DFT results

crystal & symmetry & theory & remark & ΔE$_f$ [eV atom⁻¹] & observed \\
\hline
tetragonal CaAg$_2$O$_4$ & I4$_1$/a & MACE-MPA-0 (machine-learned potential) & - & -1.10 & - \\
orthorhombic FeCdGa$_5$ & Ama2 & DFT-PBEsol & - & -0.03 & - \\
orthorhombic BeAsP & Pna2$_1$ & PET-OMAD-S (machine-learned potential) & - & -0.20 & - \\
D03 Fe$_3$Si & - & DFT-r2SCAN & - & -0.20 & formation enthalpy = -93.8 kJ/mol (298 K) \\
monoclinic Ti$_2$CoSb & P2$_1$/m & DFT-PBEsol & - & -0.44 & - \\
tetragonal Hf$_9$Co$_{11}$ & I4/m & DFT-r2SCAN & - & -0.22 & - \\
Ti4C3O & Cmmm & DFT-HSE06 & doubtful: it includes the strain energy of another functional's geometry & -1.49 & - \\
orthorhombic ZrGeO$_4$ & Cmmm & SevenNet-0+D3(BJ) (machine-learned potential) & - & -2.51 & - \\